Compound; System; Functional; Remark; Result
an O vacancy near the interface of amorphous ZrO2 on amorphous Al2O3; 0.1 Å into the amorphous Al2O3 from interface 1, at a site bonded to 1 Al + 2 Zr; TASK; "one site in one model; a nearby site is lower; a lower state of another sort isn't counted; the same calculation in HSE06 missed its lab check"; effective correlation energy U (charge -1) 0.53 eV
dimer-reconstructed Si(100)-(2×1) surface with each dimer atom capped by one H; "etch step (*Ge)(*Si)(*SiH)SiF + HF(g) → (*Si)(*SiH)SiF2 + *GeH (HF breaking the Si-Ge back bond; Ge in place of one of the site's Si neighbours), A = 1.18 nm² per surface cell"; ωB97M-V//r²SCAN+rVV10; r2SCAN+rVV10 missed its lab check on barriers; "activation barrier (from the adsorbed state) 1.67 eV; transition-state energy (relative to the separated reactants) 1.31 eV; reverse barrier 2.01 eV"